Q: What does r2SCAN give for La4Pd3Pt (Pmm2)?
A: The elastic-constant Debye temperature T_D is 165.9 K.

Q: What does r2SCAN give for Ta2NiSi2 (C2/m)?
A: The elastic-constant Debye temperature T_D is 487.5 K.

Task: estimate the PET-OMat-S (machine-learned potential) result for AgAlSTe (I212121).
Answer: elastic-constant Debye temperature T_D 204.9 K

Task: estimate the r2SCAN result for Au2AsPO8 (C2).
Answer: elastic-constant Debye temperature T_D 228.9 K

Task: estimate the PBEsol result for BaNiSi (Cmce).
Answer: elastic-constant Debye temperature T_D 245.8 K

Task: estimate the r2SCAN result for Hf3O8Ti (Immm).
Answer: elastic-constant Debye temperature T_D 528.8 K

Task: estimate the PBEsol result for AlTi3Zn (Cmcm).
Answer: elastic-constant Debye temperature T_D 435.2 K

As measured, GeP2Zn (chalcopyrite, I-42d) has a Debye temperature of 428 K (calorimetric, 0 K value, low-temperature specific heat).
Task: estimate the HSE06 result for GeP2Zn (C2).
Answer: elastic-constant Debye temperature T_D 437.8 K

Q: What does PBEsol give for AuInSn (C2/m)?
A: The elastic-constant Debye temperature T_D is 129.4 K.

Q: What does PET-OMat-S+D3(BJ) (machine-learned potential) give for ZnHg2Se3 (P1)?
A: The elastic-constant Debye temperature T_D is 175.2 K.

Task: estimate the PBEsol result for RuSc5 (P-1).
Answer: elastic-constant Debye temperature T_D 349.7 K

Q: What does SevenNet-l3i5 (machine-learned potential) give for HfO4Ti (I41md)?
A: The elastic-constant Debye temperature T_D is 545.3 K.

Task: estimate the PET-MAD-S 1.6 (machine-learned potential) result for Ba3Si8Sr (P-3m1).
Answer: elastic-constant Debye temperature T_D 318.0 K

Q: What does r2SCAN give for MgP2Sr2 (Cmc21)?
A: The elastic-constant Debye temperature T_D is 341.2 K.

Task: estimate the PET-OMat-S (machine-learned potential) result for CHfN4Y4 (I4/m).
Answer: elastic-constant Debye temperature T_D 570.2 K

Task: estimate the PET-MAD-S 1.6 (machine-learned potential) result for Au2S3SeSnSr (P1).
Answer: elastic-constant Debye temperature T_D 134.9 K